Task: estimate the r²SCAN-D4/SMD//B3LYP-D4 result for the aqueous oxidation of the Si-Si bond of SiF-Si under the dimer of a nine-atom cage cut from Si(100) and capped with H (a cluster model of silicon) by H2O2 (with 3 extra water molecules treated explicitly, 1 mol L⁻¹ etchant, oxidation via a multistep mechanism) (remark: this method missed its lab check).
Answer: Gibbs energy of the reactant complex relative to the separated reactants (25 °C) 27.6 kJ/mol, Gibbs energy of the first transition state relative to the separated reactants (Si-O forms and H transfer, 25 °C) 57.0 kJ/mol, Gibbs energy of the intermediate relative to the separated reactants (adduct, 25 °C) 47.1 kJ/mol, Gibbs energy of the second transition state relative to the separated reactants (Si-O forms, Si-Si breaks, O-O breaks and 2 H transfers, 25 °C) 33.5 kJ/mol and Gibbs energy of the product complex relative to the separated reactants (25 °C) -481.7 kJ/mol

Task: estimate the HSE06 on r²SCAN geometries result for a Ga atom (bonded to 4 O; 3.09 Å from the defect) at an O vacancy holding one H (charge -1; as H on metal; the missing O was bonded to 2 Ga and 2 Zn; nearest metals Ga at 1.3 Å, Zn at 1.8 Å, Zn at 2.1 Å, Zn at 3.2 Å and Zn at 3.4 Å) in Ga-Zn-O in the amorphous phase (Ga:Zn at. ratio 1:1) (remark: such values missed their lab check; a learned potential made the glass; metals trap two of the electrons, and in HSE06 such forms are almost never as stable as charge +1).
Answer: quadrupole coupling C_Q of ⁷¹Ga -14.6 MHz

Task: estimate the ωB97M-V//ωB97X-D3(BJ) result for the gas-phase dissociative electron attachment e⁻ + GaMe(NH2)2 → Ga(NH2)2⁻ + CH3 (remark: not checked against measurements).
Answer: thermochemical threshold energy at 0 K 1.91 eV

Task: estimate the r²SCAN+rVV10 result for perovskite-type CaTiO3 with 2 Al on the Ti sublattice and 1 vacancy on the O sublattice per 8 formula units (most favorable arrangement found, cell and ions relaxed, space group P1, referred to pseudo-cubic axes a ≤ b ≤ c) (remark: this method missed its lab check; the cell is polar, so this may be a frozen ferroelectric's response).
Answer: soft-mode frequency along a 221 cm-1, soft-mode frequency along b 139 cm-1, soft-mode frequency along c 50 cm-1, soft-mode share of the ionic permittivity along a 0.09, soft-mode share of the ionic permittivity along b 0.16 and soft-mode share of the ionic permittivity along c 0.56

Task: estimate the r²SCAN result for an O atom (bonded to 1 In and 3 Zn; 3.20 Å from the defect) at an O vacancy holding one H (charge +1; as H on metal; the missing O was bonded to 4 Zn; nearest metals Zn at 1.9 Å, Zn at 2.0 Å, Zn at 2.0 Å, Zn at 2.8 Å and Zn at 3.1 Å) in amorphous In-Zn oxide (In:Zn = 1:5) (remark: such values missed their lab check; a learned potential made the glass).
Answer: quadrupole coupling C_Q of ¹⁷O 6.19 MHz and field-gradient asymmetry η 0.29

Q: What does HSE06 ΔSCF on r²SCAN geometries give for an O atom (of a hydroxyl; neighbours In at 2.20 Å (which has 6 O), In at 2.23 Å (6 O), In at 2.27 Å (5 O); H at 0.999 Å; 1.0 Å from the defect) at interstitial H (charge +1; as a hydroxyl; nearest metals In at 2.6 Å, In at 2.6 Å, In at 2.7 Å, Ga at 2.8 Å and Ga at 2.9 Å) in a-InGaZnO (In:Ga:Zn = 3:1:2) (remark: a learned potential made the glass; without the cell's charged background, about 0.2 eV higher per unit of positive charge)?
A: The core-level O 1s binding-energy shift (relative to its element's mean in the defect-free film) is 1.35 eV.

Q: What does LAK on r²SCAN geometries give for an O atom (bonded to 1 In and 2 Ga; 3.18 Å from the defect) at interstitial H (charge +1; as a hydroxyl; nearest metals Ga at 2.3 Å, Ga at 2.6 Å, In at 2.8 Å, In at 3.1 Å and In at 3.1 Å) in a-InGaZnO4 (cooling rate 3 K/ps) (remark: such values missed their lab check; a learned potential made the glass)?
A: The quadrupole coupling C_Q of ¹⁷O is 3.41 MHz.

Task: estimate the one-shot HSE06 on r²SCAN+rVV10 orbitals and geometries result for a free-standing (-111) slab of monoclinic (P21/c) HfO2 with 6 cation layers (unpassivated, 44 Å² cell containing 2 Sc_Hf and 1 oxygen vacancy, dopants in the first cation layer at the surface) (remark: not checked against measurements; the k-mesh can miss a band edge).
Answer: ionisation energy (face near the dopants) 6.76 eV, ionisation energy (far face) 7.60 eV, electron affinity (face near the dopants) 1.35 eV, electron affinity (far face) 2.19 eV and computed band gap (counting any surface states) 5.41 eV

Q: What does r²SCAN+rVV10 give for Ge-doped zinc-blende AlN (6.25% of cation sites) with 2.08% compensating cation vacancies (zero stress, one Al44Ge3N48 special quasirandom structure (SQS))?
A: The volume per cation site is 20.88 Å³.

Q: What does GGA-PBEsol give for t-phase ZrO2 (space group P42/nmc) with 9.38 cation% Si (zero stress, one Zr29Si3O64 special quasirandom structure (SQS)) (remark: not checked against measurements)?
A: The shortest edge of the pseudocubic cell is 5.034 Å, the middle edge of the pseudocubic cell is 5.041 Å and the longest edge of the pseudocubic cell is 5.213 Å.

Q: What does LDA give for rutile-phase TiO2 with 1 substitutional Zr on the Ti sublattice per 8-formula-unit supercell (single-domain C2/m phase at 0 K, (110) thin film with 0% in-plane biaxial strain, axes as in undistorted rutile, a ≤ b, strain held fixed) (remark: the same calculation in r2SCAN+rVV10 missed its lab check; for one orientation of the dopants; undoped rutile TiO2 comes out much too soft)?
A: The mean static permittivity is 177, the static permittivity normal to the film is 135, the static permittivity along a is 155, the static permittivity along b is 155 and the static permittivity along c is 222.

Q: What does r²SCAN-D4/SMD//B3LYP-D4 give for the aqueous cleavage of the Sn-O bond of Sn(CH3)(OH)2-OSn(OH)2CH3 (a cluster model of a tin-oxo resist) by H2PO4⁻ (3 additional explicit water molecules, 1 M etchant, pathway in which the metal first binds the incoming group) (remark: this method missed its lab check; includes the metal's uptake of water; the metal may hold too few waters; forms with a further bridge, which can be much lower, were left out)?
A: The Gibbs energy of the reactant complex relative to the separated reactants (25 °C) is -24.7 kJ/mol, the Gibbs energy of the first intermediate relative to the separated reactants (with the bond whole and a new group other than water on the metal, 25 °C) is -55.1 kJ/mol, the Gibbs energy of the second intermediate relative to the separated reactants (with the bond whole and a new group other than water on the metal, 25 °C) is -41.7 kJ/mol, the Gibbs energy of the third transition state relative to the separated reactants (Sn-O breaks, 25 °C) is -12.1 kJ/mol and the Gibbs energy of the product complex relative to the separated reactants (25 °C) is -17.4 kJ/mol.